Computed values

Compound & Case & Method & Remark & Impurity segregation energy with respect to the substitutional position in bulk Ir (negative = attractive) [eV] \\
\hline
Mn segregated at the Σ7 (321)[$\bar{1}$11] symmetric tilt grain boundary in fcc Ir & Ir-site substitution, d = 2.0 Å from the GB plane, GB area per solute 0.83 nm² & r2SCAN & this method missed its lab check & -0.04 \\